Relaxed structures from a DFT study of these cases:
- an O vacancy with added S near the interface of Al2O3 on GaN(0001)
- an O vacancy near the interface of Al2O3 on GaN(0001)

They can include metastable forms and reference structures, such as a clean host or a free molecule. Learned potentials proposed many of the starting structures, and made any amorphous part.

A periodic cell (Al52Ga75H4N75O78S, charge +1, net moment 1 μB), relaxed in r2SCAN:
285
Lattice="11.4785 0 0 -0.4415 11.47 0 -0.3313 -0.3754 23.6772" pbc="T T T"
N 7.858 5.5 0.035
N 0.795 10.095 0.039
N 8.734 2.461 0.111
N 2.521 4.01 0.089
N 10.951 4.79 0.13
N 6.535 0.176 0.235
N 0.332 1.693 0.192
N 4.75 6.269 0.161
N 6.96 8.56 0.155
N 3.903 9.369 0.196
N 1.681 7.065 0.252
N 10.044 7.839 0.289
N 9.156 10.897 0.287
Ga 5.156 1.49 0.676
Ga 2.153 2.197 0.706
Ga 7.351 3.741 0.677
Ga 4.311 4.472 0.749
Ga 2.542 10.632 0.75
Ga 10.468 3.01 0.772
Ga 1.22 5.247 0.807
Ga 9.57 6.01 0.801
Ga 6.553 6.754 0.773
Ga 3.479 7.573 0.817
Ga 0.34 8.362 0.832
Ga 5.666 9.833 0.834
Ga 10.965 11.343 0.802
Ga 8.295 0.736 0.853
Ga 8.682 9.091 0.884
N 5.172 1.443 2.666
N 2.098 2.2 2.675
N 10.485 2.97 2.722
N 7.383 3.729 2.677
N 4.296 4.49 2.712
N 1.213 5.262 2.747
N 9.595 6.016 2.749
N 6.517 6.787 2.733
N 2.529 10.623 2.712
N 10.939 11.376 2.743
N 8.273 0.693 2.78
N 3.425 7.561 2.755
N 0.339 8.331 2.767
N 8.708 9.093 2.807
N 5.635 9.856 2.768
Ga 3.419 0.937 3.343
Ga 5.627 3.214 3.334
Ga 6.493 0.186 3.369
Ga 0.338 1.698 3.359
Ga 8.709 2.483 3.374
Ga 2.537 3.974 3.354
Ga 10.922 4.748 3.379
Ga 7.824 5.497 3.361
Ga 4.749 6.271 3.355
Ga 1.657 7.044 3.387
Ga 10.04 7.803 3.383
Ga 6.942 8.568 3.404
Ga 3.855 9.356 3.37
Ga 0.781 10.114 3.396
Ga 9.162 10.885 3.399
N 6.492 0.176 5.322
N 3.404 0.93 5.306
N 0.323 1.687 5.319
N 8.711 2.462 5.334
N 5.622 3.215 5.299
N 2.52 3.972 5.314
N 10.909 4.74 5.331
N 7.821 5.508 5.316
N 4.736 6.281 5.313
N 1.635 7.035 5.337
N 10.028 7.8 5.333
N 6.939 8.582 5.349
N 3.843 9.351 5.326
N 0.758 10.104 5.339
N 9.155 10.876 5.35
Ga 4.293 4.488 5.92
Ga 6.507 6.789 5.947
Ga 3.405 7.558 5.936
Ga 11.362 -0.092 5.986
Ga 8.258 0.673 5.97
Ga 5.164 1.44 5.953
Ga 2.08 2.191 5.969
Ga 10.48 2.955 5.973
Ga 7.38 3.73 5.96
Ga 1.194 5.242 5.958
Ga 9.583 6.016 5.961
Ga 0.308 8.319 5.961
Ga 8.715 9.085 5.973
Ga 5.611 9.866 5.958
Ga 2.517 10.624 5.963
N 11.364 -0.111 7.943
N 8.248 0.655 7.931
N 5.145 1.438 7.909
N 2.067 2.184 7.936
N 10.48 2.938 7.937
N 7.378 3.729 7.92
N 4.287 4.494 7.871
N 1.173 5.225 7.923
N 9.569 6.008 7.917
N 6.508 6.808 7.897
N 3.384 7.558 7.893
N 0.29 8.312 7.909
N 8.719 9.081 7.927
N 5.6 9.878 7.916
N 2.495 10.621 7.92
Ga 8.705 2.436 8.543
Ga 5.601 3.216 8.517
Ga 2.538 3.97 8.521
Ga 4.738 6.285 8.46
Ga 1.599 7.029 8.49
Ga 6.938 8.607 8.526
Ga 3.828 9.356 8.501
Ga 6.47 0.194 8.587
Ga 3.394 0.919 8.579
Ga 0.31 1.653 8.607
Ga 10.865 4.733 8.568
Ga 7.805 5.522 8.562
Ga 10.019 7.779 8.574
Ga 0.75 10.068 8.597
Ga 9.154 10.867 8.577
N 4.734 6.314 10.399
N 1.579 6.991 10.441
N 3.367 0.91 10.549
N 8.71 2.431 10.486
N 5.595 3.235 10.464
N 2.571 3.97 10.486
N 7.759 5.531 10.536
N 10.009 7.744 10.53
N 6.934 8.657 10.467
N 3.813 9.366 10.457
N 9.169 10.872 10.526
N 6.423 0.245 10.563
N 0.303 1.612 10.602
N 10.828 4.727 10.554
N 0.764 9.998 10.567
Ga 3.362 7.532 10.891
Ga 7.374 3.706 11.036
Ga 1.177 5.197 10.981
Ga 2.071 2.202 11.145
Ga 10.451 2.911 11.132
Ga 4.34 4.556 11.064
Ga 6.451 6.868 11.095
Ga 8.724 9.098 11.096
Ga 5.579 9.902 11.1
Ga 8.243 0.654 11.197
Ga 5.071 1.531 11.213
Ga 0.283 8.213 11.224
Ga 2.493 10.592 11.203
Ga 9.492 6.014 11.273
Ga -0.553 11.249 11.278
H 8.294 0.586 12.732
O 1.142 5.019 12.826
O 7.355 3.313 12.868
O 4.905 4.846 12.866
O 6.493 7.399 12.869
O 9.007 8.946 12.928
O 5.247 9.968 12.922
O 4.614 2.12 13.049
O 1.844 2.424 12.978
O 10.442 2.993 13.079
O 8.985 6.118 13.14
O 0.128 7.801 13.132
S 3.205 7.852 13.08
O -0.289 10.673 13.073
O 2.536 10.851 13.088
Al 5.717 3.376 13.718
Al 8.094 7.644 13.67
Al 0.585 3.553 13.773
Al 8.799 2.903 13.876
Al 0.84 6.369 13.917
Al 5.355 8.418 13.965
Al 4.108 10.918 14.04
Al 10.522 9.16 14.059
Al 4.106 5.681 14.225
Al 3.03 2.374 14.329
Al 1.09 11.095 14.252
O 8.697 1.352 14.763
O -0.266 5.235 14.833
O 2.427 6.148 14.817
Al 9.353 5.745 14.92
O 6.974 8.61 14.898
O 5.619 0.512 14.964
O 4.141 3.934 14.988
O 5.083 6.839 15.113
O 9.643 7.634 15.105
O 4.343 9.488 15.111
O 3.193 0.741 15.156
O 0.474 0.773 15.152
O 6.62 3.014 15.249
O 8.972 4.027 15.171
O 0.713 9.593 15.201
O 9.452 10.254 15.212
O 1.51 3.11 15.286
Al 10.195 0.507 15.368
Al 7.081 1.192 15.596
O 7.532 5.952 15.651
Al 7.989 9.644 15.966
Al 6.528 7.312 16.206
Al 7.478 4.237 16.305
Al 4.576 0.871 16.493
Al 0.723 2.011 16.585
Al -0.145 5.112 16.64
Al 2.411 6.538 16.57
O 7.285 11.1 16.57
O 10.405 1.486 16.808
Al 4.377 4.036 16.776
O 2.601 8.255 16.846
Al 4.091 9.197 16.784
O 9.729 5.833 16.945
O 0.723 6.581 16.896
Al 0.968 9.105 16.876
Al 9.638 7.618 17.044
O 7.981 8.272 17.107
O 6.204 1.463 17.206
O 3.867 2.414 17.216
O 5.954 4.58 17.407
O 3.236 5.263 17.449
O 5.344 8.052 17.4
O 10.756 8.944 17.426
O 0.094 3.592 17.463
O 4.015 10.821 17.504
O 8.537 3.824 17.767
Al 9.6 2.463 18.001
Al 7.183 0.379 18.09
O 1.594 1.41 18.079
O 1.558 9.873 18.454
O 8.542 1.201 18.739
Al 9.076 5.367 18.7
Al 3.289 2.325 18.907
O 9.712 7.227 18.987
Al 5.082 7.693 19.12
Al 10.294 9.349 19.113
Al 1.563 0 19.194
O 2.154 3.69 19.338
Al 5.904 4.654 19.251
O 5.941 10.825 19.276
O -0.604 11.062 19.288
Al 0.339 3.506 19.369
O 10.74 4.983 19.403
Al 2.938 5.335 19.407
O 3.758 8.855 19.402
O 8.704 10.146 19.366
Al 4.126 10.702 19.403
O 10.61 2.224 19.471
O 4.654 6.028 19.461
O 1.69 6.668 19.453
O 3.409 0.635 19.614
Al 1.951 8.477 19.646
Al 9.895 0.536 19.688
O 4.799 3.279 19.65
O 7.561 5.217 19.714
Al -0.185 6.687 19.812
Al 7.14 9.705 19.884
O 6.523 8.114 19.956
O 0.122 8.524 20.069
O 1.59 -0.268 21.132
O 6.735 2.097 21.329
O 0.546 3.65 21.302
O 3.042 5.146 21.314
O 3.988 10.641 21.338
O 9.342 0.653 21.413
O 5.812 4.775 21.507
O 10.782 6.322 21.545
O 2.049 8.67 21.465
O 3.412 2.302 21.577
Al 5.234 2.938 21.553
O 8.975 3.863 21.579
Al 3.164 0.478 21.689
Al 7.615 5.14 21.659
O 8.026 6.931 21.733
O 4.831 7.66 21.732
O 10.039 9.277 21.74
O 7.256 9.776 21.651
Al 0.484 9.608 21.771
Al 8.346 2.144 21.902
Al 2.237 3.65 21.881
Al 10.616 4.525 21.931
Al 6.641 8.085 21.901
Al 4.484 5.907 21.977
Al 3.667 9.02 22.026
Al 9.636 7.537 22.141
Al 8.78 10.497 22.148
H -0.022 1.296 22.848
H 6.24 -0.23 22.892
H 1.346 6.712 22.908
N 5.261 2.87 23.648
N 3.088 0.516 23.658

A periodic cell (Al52Ga75H4N75O78S, charge +1, net moment 1 μB), relaxed in r2SCAN:
285
Lattice="11.4785 0 0 -0.4415 11.47 0 -0.3313 -0.3754 23.6772" pbc="T T T"
N 7.862 5.505 0.041
N 0.795 10.099 0.037
N 8.736 2.465 0.106
N 2.523 4.007 0.09
N 10.951 4.796 0.119
N 6.537 0.18 0.232
N 0.333 1.697 0.188
N 4.755 6.271 0.158
N 1.685 7.068 0.245
N 6.965 8.562 0.155
N 3.906 9.373 0.192
N 10.049 7.842 0.278
N 9.158 10.899 0.28
Ga 5.157 1.493 0.669
Ga 2.155 2.197 0.701
Ga 7.353 3.745 0.669
Ga 4.312 4.476 0.74
Ga 2.544 10.634 0.74
Ga 8.298 0.74 0.842
Ga 10.47 3.018 0.758
Ga 1.22 5.249 0.792
Ga 9.575 6.016 0.791
Ga 6.556 6.757 0.766
Ga 3.484 7.577 0.803
Ga 0.342 8.366 0.82
Ga 5.67 9.836 0.823
Ga 10.965 11.347 0.792
Ga 8.688 9.093 0.873
N 5.176 1.448 2.664
N 2.101 2.204 2.673
N 10.49 2.977 2.715
N 7.388 3.734 2.675
N 4.3 4.495 2.708
N 1.217 5.268 2.738
N 9.601 6.023 2.745
N 6.522 6.793 2.729
N 3.429 7.567 2.746
N 2.532 10.629 2.707
N 10.943 11.383 2.737
N 8.278 0.699 2.774
N 0.344 8.337 2.759
N 8.715 9.1 2.8
N 5.641 9.863 2.761
Ga 3.424 0.942 3.339
Ga 5.633 3.22 3.328
Ga 2.54 3.978 3.347
Ga 4.755 6.276 3.348
Ga 6.499 0.193 3.364
Ga 0.342 1.704 3.355
Ga 8.717 2.489 3.369
Ga 10.928 4.754 3.373
Ga 7.832 5.502 3.355
Ga 1.663 7.049 3.378
Ga 10.046 7.808 3.377
Ga 6.949 8.574 3.395
Ga 3.861 9.362 3.361
Ga 0.785 10.119 3.389
Ga 9.168 10.891 3.393
N 6.498 0.19 5.314
N 3.407 0.943 5.3
N 0.326 1.698 5.316
N 8.717 2.473 5.33
N 5.626 3.225 5.293
N 2.523 3.982 5.306
N 10.914 4.75 5.327
N 7.827 5.518 5.31
N 4.74 6.292 5.303
N 1.639 7.045 5.327
N 10.032 7.811 5.327
N 6.945 8.593 5.339
N 3.847 9.364 5.315
N 0.761 10.116 5.331
N 9.16 10.887 5.345
Ga 4.294 4.5 5.918
Ga 6.51 6.802 5.944
Ga 3.408 7.572 5.932
Ga 11.365 -0.078 5.989
Ga 8.262 0.686 5.971
Ga 5.166 1.452 5.955
Ga 2.083 2.205 5.973
Ga 10.484 2.968 5.978
Ga 7.383 3.742 5.96
Ga 1.198 5.255 5.96
Ga 9.587 6.028 5.963
Ga 0.312 8.332 5.96
Ga 8.719 9.097 5.972
Ga 5.616 9.88 5.952
Ga 2.519 10.638 5.962
N -0.108 -0.096 7.943
N 8.256 0.67 7.927
N 5.149 1.451 7.905
N 2.071 2.199 7.935
N 10.489 2.952 7.938
N 7.384 3.741 7.913
N 4.29 4.506 7.862
N 1.18 5.24 7.917
N 9.577 6.021 7.914
N 6.514 6.82 7.886
N 3.39 7.576 7.877
N 0.295 8.327 7.901
N 8.726 9.093 7.92
N 5.611 9.895 7.897
N 2.497 10.64 7.907
Ga 5.606 3.231 8.526
Ga 2.545 3.984 8.536
Ga 4.741 6.297 8.463
Ga 1.611 7.045 8.497
Ga 6.942 8.62 8.526
Ga 3.84 9.377 8.503
Ga 6.478 0.205 8.593
Ga 3.399 0.931 8.592
Ga 0.319 1.666 8.625
Ga 8.713 2.45 8.552
Ga 10.877 4.748 8.582
Ga 7.812 5.533 8.566
Ga 10.029 7.791 8.583
Ga 0.76 10.079 8.605
Ga 9.162 10.877 8.584
N 4.735 6.328 10.381
N 1.584 7.017 10.428
N 3.821 9.393 10.424
N 8.717 2.45 10.487
N 5.596 3.254 10.46
N 2.575 3.988 10.491
N 7.766 5.544 10.528
N 10.015 7.761 10.53
N 6.934 8.671 10.457
N 9.176 10.882 10.526
N 6.434 0.259 10.555
N 3.368 0.927 10.551
N 0.311 1.627 10.613
N 10.84 4.747 10.557
N 0.77 10.011 10.565
Ga 3.378 7.58 10.915
Ga 7.372 3.723 11.05
Ga 1.192 5.229 11.001
Ga 4.342 4.582 11.094
Ga 6.445 6.878 11.086
Ga 8.719 9.109 11.105
Ga 5.572 9.916 11.109
Ga 8.246 0.671 11.2
Ga 5.079 1.546 11.227
Ga 2.08 2.223 11.178
Ga 10.457 2.932 11.15
Ga 0.292 8.226 11.248
Ga 2.506 10.598 11.207
Ga 9.497 6.033 11.285
Ga -0.548 11.259 11.292
H 8.315 0.6 12.731
O 1.149 5.041 12.836
O 7.348 3.324 12.872
O 4.881 4.822 12.889
O 6.463 7.394 12.852
O 8.978 8.938 12.929
O 5.252 9.974 12.921
O 4.644 2.086 13.033
O 1.841 2.466 13.004
O 10.434 3.021 13.083
O 8.966 6.127 13.129
S 3.182 7.609 13.07
O 0.111 7.812 13.137
O -0.298 10.664 13.074
O 2.525 10.848 13.084
Al 5.689 3.377 13.73
Al 8.048 7.639 13.672
Al 0.564 3.612 13.804
Al 8.786 2.909 13.884
Al 0.978 6.429 13.92
Al 5.275 8.385 13.934
Al 4.104 10.9 14.02
Al 10.501 9.14 14.061
Al 3.997 5.721 14.208
Al 1.086 11.091 14.26
Al 2.984 2.394 14.389
O 8.684 1.352 14.761
O -0.252 5.29 14.837
Al 9.37 5.761 14.898
O 6.93 8.602 14.889
O 5.593 0.491 14.976
O 4.115 3.879 14.988
O 2.354 5.982 15.026
O 5.061 6.814 15.115
O 9.635 7.639 15.108
O 4.27 9.458 15.085
O 3.154 0.745 15.168
O 0.445 0.756 15.152
O 6.63 3.01 15.246
O 8.994 4.035 15.172
O 0.714 9.595 15.216
O 9.426 10.236 15.203
O 1.45 3.1 15.321
Al 10.167 0.484 15.37
Al 7.06 1.187 15.593
O 7.526 5.953 15.614
Al 7.955 9.629 15.954
Al 6.491 7.292 16.18
Al 7.488 4.246 16.291
Al 4.552 0.848 16.49
Al 0.682 1.977 16.591
Al -0.183 5.077 16.638
O 7.278 11.098 16.565
Al 2.339 6.465 16.701
O 10.379 1.427 16.832
Al 4.369 4.025 16.772
Al 4.045 9.153 16.759
O 9.694 5.827 16.948
O 2.548 8.208 16.89
Al 0.961 9.141 16.897
Al 9.621 7.614 17.043
O 0.673 6.479 17.133
O 7.96 8.262 17.1
O 6.179 1.449 17.205
O 3.855 2.401 17.221
O 5.952 4.583 17.392
O 5.316 8.037 17.395
O 10.75 8.939 17.428
O 0.005 3.548 17.48
O 3.255 5.221 17.543
O 3.99 10.785 17.49
O 8.522 3.812 17.768
Al 9.609 2.465 18.002
Al 7.176 0.38 18.083
O 1.575 1.402 18.085
O 1.563 9.882 18.474
O 8.527 1.205 18.746
Al 9.067 5.36 18.697
Al 3.27 2.317 18.899
O 9.706 7.224 18.994
Al 5.08 7.688 19.115
Al 10.283 9.327 19.118
Al 1.548 0 19.207
Al 5.905 4.652 19.227
O 5.928 10.822 19.266
O -0.613 11.042 19.307
Al 0.32 3.484 19.384
O 2.133 3.663 19.373
O 10.715 4.958 19.441
Al 2.959 5.301 19.442
O 3.759 8.846 19.428
O 8.695 10.14 19.369
Al 4.114 10.692 19.383
O 10.597 2.201 19.492
O 4.674 6.028 19.513
O 1.73 6.65 19.522
O 3.405 0.633 19.614
Al 9.88 0.521 19.68
O 4.786 3.292 19.652
O 7.553 5.213 19.715
Al 1.956 8.463 19.655
Al -0.165 6.669 19.775
Al 7.126 9.708 19.878
O 6.519 8.114 19.956
O 0.128 8.509 20.059
O 1.586 -0.258 21.142
O 6.726 2.085 21.336
O 0.537 3.628 21.322
O 3.057 5.118 21.336
O 3.992 10.645 21.337
O 9.334 0.647 21.413
Al 5.232 2.94 21.542
O 5.822 4.762 21.533
O 10.796 6.326 21.536
O 2.045 8.682 21.475
O 3.422 2.293 21.588
O 8.966 3.86 21.583
Al 7.614 5.138 21.648
O 7.251 9.775 21.649
Al 3.171 0.476 21.679
O 8.028 6.928 21.733
O 4.837 7.663 21.75
O 10.042 9.276 21.733
Al 0.482 9.611 21.761
Al 8.343 2.14 21.889
Al 2.234 3.631 21.876
Al 10.612 4.531 21.906
Al 6.643 8.084 21.892
Al 4.497 5.905 21.962
Al 3.671 9.023 22.014
Al 9.644 7.532 22.122
Al 8.778 10.492 22.136
H -0.017 1.301 22.844
H 6.24 -0.223 22.887
H 1.347 6.715 22.901
N 3.091 0.516 23.659
N 5.264 2.871 23.656

A periodic cell (Al52Ga75H4N75O78S, charge +2), relaxed in r2SCAN:
285
Lattice="11.4785 0 0 -0.4415 11.47 0 -0.3313 -0.3754 23.6772" pbc="T T T"
N 7.862 5.504 0.044
N 0.794 10.098 0.038
N 8.734 2.465 0.107
N 2.522 4.006 0.086
N 10.949 4.796 0.116
N 6.536 0.18 0.231
N 0.332 1.696 0.187
N 4.755 6.27 0.157
N 1.684 7.067 0.243
N 6.965 8.561 0.157
N 3.906 9.372 0.19
N 10.047 7.842 0.281
N 9.156 10.899 0.281
Ga 5.153 1.492 0.666
Ga 2.153 2.197 0.695
Ga 7.35 3.746 0.665
Ga 4.309 4.476 0.735
Ga 2.542 10.633 0.736
Ga 8.297 0.74 0.839
Ga 10.469 3.019 0.752
Ga 1.219 5.248 0.786
Ga 9.575 6.017 0.788
Ga 6.554 6.758 0.763
Ga 3.483 7.577 0.798
Ga 0.341 8.366 0.816
Ga 5.668 9.836 0.819
Ga 10.964 11.347 0.788
Ga 8.687 9.094 0.87
N 5.176 1.447 2.664
N 2.101 2.203 2.671
N 10.491 2.976 2.713
N 7.388 3.733 2.675
N 4.299 4.494 2.706
N 1.217 5.267 2.735
N 9.602 6.022 2.744
N 6.523 6.792 2.729
N 3.429 7.566 2.744
N 2.532 10.627 2.706
N 10.943 11.382 2.736
N 8.278 0.698 2.773
N 0.345 8.336 2.759
N 8.716 9.099 2.8
N 5.641 9.862 2.76
Ga 3.425 0.939 3.336
Ga 5.634 3.217 3.326
Ga 2.541 3.975 3.345
Ga 4.756 6.274 3.346
Ga 6.501 0.191 3.362
Ga 0.343 1.702 3.354
Ga 8.719 2.487 3.367
Ga 10.93 4.751 3.371
Ga 7.834 5.5 3.354
Ga 1.664 7.046 3.376
Ga 10.048 7.806 3.375
Ga 6.951 8.572 3.394
Ga 3.863 9.359 3.359
Ga 0.786 10.117 3.387
Ga 9.17 10.89 3.392
N 6.499 0.191 5.313
N 3.407 0.943 5.299
N 0.327 1.698 5.315
N 8.718 2.473 5.328
N 5.626 3.225 5.291
N 2.523 3.982 5.304
N 10.915 4.75 5.325
N 7.828 5.518 5.309
N 4.74 6.291 5.301
N 1.639 7.045 5.326
N 10.033 7.811 5.326
N 6.946 8.593 5.337
N 3.848 9.364 5.314
N 0.761 10.115 5.33
N 9.161 10.888 5.344
Ga 4.293 4.501 5.918
Ga 6.509 6.803 5.943
Ga 3.408 7.572 5.931
Ga 11.366 -0.077 5.99
Ga 8.262 0.688 5.971
Ga 5.165 1.453 5.953
Ga 2.082 2.205 5.973
Ga 10.485 2.969 5.979
Ga 7.383 3.743 5.958
Ga 1.198 5.255 5.96
Ga 9.587 6.029 5.963
Ga 0.312 8.333 5.961
Ga 8.719 9.099 5.972
Ga 5.617 9.88 5.951
Ga 2.518 10.639 5.962
N -0.104 -0.096 7.943
N 8.259 0.669 7.925
N 5.151 1.45 7.902
N 2.073 2.199 7.934
N 10.492 2.951 7.937
N 7.386 3.74 7.91
N 4.292 4.505 7.86
N 1.182 5.239 7.915
N 9.579 6.021 7.912
N 6.516 6.819 7.885
N 3.392 7.575 7.875
N 0.298 8.326 7.901
N 8.729 9.093 7.919
N 5.613 9.894 7.894
N 2.499 10.639 7.906
Ga 5.61 3.229 8.525
Ga 2.548 3.982 8.538
Ga 4.744 6.296 8.464
Ga 1.614 7.042 8.499
Ga 6.946 8.618 8.528
Ga 3.843 9.375 8.504
Ga 6.481 0.204 8.592
Ga 3.402 0.93 8.595
Ga 0.323 1.665 8.63
Ga 8.716 2.449 8.553
Ga 10.879 4.746 8.584
Ga 7.815 5.532 8.568
Ga 10.032 7.79 8.587
Ga 0.763 10.077 8.61
Ga 9.166 10.876 8.587
N 4.739 6.327 10.381
N 1.585 7.017 10.427
N 3.823 9.395 10.422
N 6.438 0.259 10.55
N 3.371 0.927 10.55
N 8.72 2.448 10.485
N 5.599 3.255 10.455
N 2.577 3.988 10.491
N 7.769 5.544 10.527
N 10.018 7.76 10.53
N 6.938 8.672 10.456
N 9.182 10.881 10.526
N 0.315 1.628 10.614
N 10.84 4.746 10.556
N 0.773 10.01 10.566
Ga 3.379 7.582 10.919
Ga 1.191 5.23 11.005
Ga 7.372 3.724 11.053
Ga 4.343 4.581 11.098
Ga 6.447 6.879 11.092
Ga 8.721 9.112 11.112
Ga 5.574 9.918 11.111
Ga 8.247 0.672 11.202
Ga 5.082 1.547 11.23
Ga 2.083 2.225 11.187
Ga 10.458 2.933 11.156
Ga 2.506 10.6 11.214
Ga 9.498 6.033 11.292
Ga 0.293 8.228 11.257
Ga -0.545 11.263 11.302
H 8.315 0.585 12.732
O 1.147 5.044 12.836
O 7.35 3.322 12.869
O 4.882 4.822 12.887
O 6.473 7.398 12.853
O 8.987 8.938 12.93
O 5.257 9.977 12.919
O 4.656 2.08 13.023
O 1.842 2.471 13.008
O 10.431 3.022 13.082
O 8.97 6.125 13.13
S 3.188 7.616 13.07
O 0.116 7.813 13.138
O -0.292 10.671 13.076
O 2.528 10.846 13.084
Al 5.69 3.372 13.731
Al 8.058 7.641 13.681
Al 0.558 3.618 13.81
Al 8.784 2.908 13.888
Al 0.973 6.426 13.926
Al 5.285 8.389 13.938
Al 4.107 10.902 14.02
Al 10.509 9.147 14.072
Al 4.001 5.719 14.21
Al 1.091 11.098 14.272
Al 2.968 2.4 14.408
O 8.682 1.348 14.755
O -0.251 5.284 14.836
Al 9.37 5.758 14.904
O 6.934 8.605 14.89
O 5.589 0.495 14.976
O 4.113 3.876 14.986
O 2.359 5.984 15.021
O 5.064 6.816 15.111
O 9.634 7.638 15.106
O 4.275 9.46 15.083
O 3.147 0.742 15.165
O 0.443 0.757 15.162
O 6.633 3.01 15.243
O 8.994 4.034 15.175
O 0.71 9.593 15.215
O 9.426 10.238 15.205
O 1.445 3.103 15.325
Al 10.164 0.487 15.375
Al 7.059 1.186 15.594
O 7.527 5.954 15.611
Al 7.956 9.632 15.959
Al 6.494 7.293 16.182
Al 7.486 4.247 16.291
Al 4.55 0.848 16.492
Al 0.675 1.983 16.6
Al -0.179 5.081 16.641
O 7.277 11.101 16.566
Al 2.343 6.47 16.697
O 10.371 1.441 16.832
Al 4.365 4.025 16.772
Al 4.048 9.156 16.757
O 9.696 5.826 16.947
O 2.552 8.211 16.886
Al 0.959 9.133 16.896
Al 9.621 7.613 17.045
O 0.672 6.496 17.112
O 7.96 8.262 17.102
O 6.176 1.452 17.204
O 3.849 2.401 17.216
O 5.948 4.587 17.387
O 5.315 8.037 17.394
O 10.746 8.941 17.428
O 0.017 3.557 17.486
O 3.25 5.22 17.542
O 3.989 10.786 17.49
O 8.517 3.816 17.77
Al 9.593 2.463 18.009
Al 7.17 0.381 18.085
O 1.573 1.407 18.091
O 1.56 9.879 18.474
Al 9.065 5.362 18.698
O 8.519 1.203 18.753
Al 3.262 2.314 18.894
O 9.705 7.222 18.994
Al 5.078 7.687 19.114
Al 10.282 9.331 19.116
Al 1.547 -0.002 19.207
Al 5.902 4.653 19.22
O 5.925 10.82 19.266
O -0.615 11.045 19.305
Al 0.317 3.483 19.383
O 2.133 3.663 19.383
Al 2.954 5.303 19.441
O 3.757 8.845 19.433
O 8.696 10.14 19.378
Al 4.112 10.69 19.382
O 10.59 2.203 19.492
O 10.71 4.958 19.451
O 4.671 6.028 19.515
O 1.722 6.651 19.516
O 3.402 0.632 19.615
O 4.787 3.29 19.648
Al 9.878 0.521 19.683
O 7.548 5.214 19.714
Al 1.953 8.463 19.654
Al -0.169 6.67 19.781
Al 7.124 9.708 19.878
O 6.517 8.113 19.957
O 0.123 8.512 20.063
O 1.584 -0.26 21.142
O 6.721 2.078 21.342
O 0.533 3.621 21.324
O 3.052 5.122 21.337
O 3.991 10.645 21.339
O 9.334 0.648 21.417
Al 5.228 2.939 21.527
O 5.82 4.758 21.537
O 10.796 6.328 21.542
O 2.042 8.677 21.477
O 3.424 2.292 21.59
O 8.96 3.86 21.584
Al 7.611 5.137 21.639
Al 3.171 0.475 21.671
O 8.026 6.926 21.737
O 10.04 9.276 21.741
O 7.247 9.775 21.652
O 4.837 7.661 21.754
Al 0.48 9.609 21.756
Al 8.34 2.139 21.885
Al 2.232 3.629 21.864
Al 10.608 4.531 21.895
Al 6.642 8.083 21.888
Al 4.497 5.904 21.955
Al 3.67 9.022 22.007
Al 9.641 7.533 22.121
Al 8.775 10.492 22.132
H -0.018 1.3 22.842
H 6.238 -0.223 22.886
H 1.347 6.715 22.899
N 3.089 0.515 23.659
N 5.263 2.87 23.659
